Simulation summary

When Ba2CuGeSi2 (space group Fmmm) is calculated with r²SCAN, the bulk modulus B is 56 GPa. We ran r²SCAN on Na5EuTaP4 (space group Cc) and found that its E_form is -0.8 eV/atom. When InAm2SbO7 (space group Imma) is calculated with r²SCAN, the average volume per atom is 14 Å³/atom. We ran GW (G0W0 from r²SCAN) on Ca2Mg(PO4)2·2H2O (space group P-1) and found that its calculated minimum vertical gap between the valence and conduction bands is 9.15 eV, its QP weight at the VBM is 0.81 and its quasiparticle renormalization factor Z at the CBM is 0.87. We ran r²SCAN shifted to the HSE06 gap on Na3YSc2Se6 (space group C2/m) and found that its refractive index at 589 nm normal to the ab plane is 2.45, its refractive index along the b axis at 589 nm is 2.70 and its a-axis refractive index at 589 nm is 2.70. We ran r²SCAN on Li2Ta2Ir2GaAl (space group P-4m2) and found that its E_form is -0.7 eV/atom. We ran r²SCAN on CuAuGa (space group I4mm) and found that its absolute value of the nuclear quadrupole coupling constant of gallium is 20.3 MHz and its highest ν_NQR(Ga) is 10.2 MHz. We ran r²SCAN on Cu10Mn2Fe3Sn5S20 (space group I222) and found that its E_form is -0.5 eV/atom. When NaLuCl4 (space group Pbcn) is calculated with r²SCAN+rVV10, the rate of change of the band gap with pressure is -70.1 meV/GPa, the calculated derivative of the band gap with respect to ln V is 1.55 eV, the calculated volume deformation potential of the minimum direct band gap is 1.53 eV and the bulk modulus under hydrostatic loading is 22.1 GPa. When Hf2NbC3 (space group Pnma) is calculated with r²SCAN, the Hf 5d contribution to N(E_F) in states per eV per Hf atom is 0.18, the Nb 4d contribution to N(E_F) in states per eV per Nb atom is 0.50 and the C 2p contribution to N(E_F) in states per eV per C atom is 0.17. We ran r²SCAN+U on ZnMnIn2F6 (space group Fm-3m) and found that its magnetization M is 0.0 μB per atom. When tavorite LiCr(PO4)F is calculated with r²SCAN+U, the onset of opposite-spin states below the top of the valence band is 0.97 eV and the energy of the other spin channel's band edge above the conduction band minimum is 1.08 eV. When Zr2CuAl4 (space group Cmcm) is calculated with r²SCAN, the average volume per atom is 17 Å³/atom. When C2H8CuMoN2O4 (space group P21/c) is calculated with r²SCAN+rVV10 shifted to the HSE06 gap, the absorption threshold for vertical transitions at α = 1 μm⁻¹ is 4.45 eV, the calculated onset–gap separation (E_onset − E_gap) is 0.51 eV, the absorption threshold for vertical transitions at α = 10 μm⁻¹ is 5.75 eV, the direct absorption coefficient at 589 nm is 0.00 per μm and the theoretical maximum power conversion efficiency of a 0.5 μm thick solar cell from direct absorption is 0.0 %. When AuGaSe2 (space group Cc) is calculated with r²SCAN+rVV10, the E_form is -0.4 eV/atom. We ran r²SCAN+rVV10 on Ag2S3 (space group Fdd2) and found that its average Ag Bader charge is 0.41 e and its average S Bader charge is -0.27 e. We ran r²SCAN on Ca7SnN6 (space group Ibam) and found that its formation energy relative to the convex hull is 32 meV per atom, its E_coh is 4.21 eV/atom, its ρ_calc is 3.40 g/cc and its formation energy E_f calculated with spin–orbit coupling (SOC) is -0.879 eV/atom. We ran r²SCAN on ZrPt6In (space group P4/mmm) and found that its D(E_F) is 0.49 per eV per atom. When the 237Np Mössbauer spectrum of K2Rh2NpSe6 (space group C2/m) is calculated with r²SCAN+rVV10, the neptunium isomer shift referenced to NpAl2 is -2 mm/s. We ran r²SCAN on HfTiPd2Cu2In2 (space group P-4m2) and found that its lightness in the CIE L*a*b* color space is 72, its CIELAB red-green coordinate a* is -1, its b* is 6 and its CIE 1976 a,b chroma is 6. When Na3Ce2PaSe6 (space group C2/m) is calculated with r²SCAN+rVV10, the average volume per atom is 27 Å³/atom. When Zr2CoAu (space group P4/mmm) is calculated with r²SCAN, the absolute value of the nuclear quadrupole coupling constant of cobalt is 19.7 MHz and the highest ν_NQR(Co) is 4.21 MHz. We ran r²SCAN+U on BaSr7MnTi7O24 (space group R3m) and found that its energy separation to the next valence band of the same spin is 0.00 eV. When C5H6FN3O3 (space group P21/m) is calculated with r²SCAN+rVV10, the hole effective mass m_h* at 4° from [001] is 3.2 m_0, the b-axis hole effective mass is 3.4 m_0 and the effective hole mass along a direction tilted 4° from the normal to the b–c plane is 35 m_0.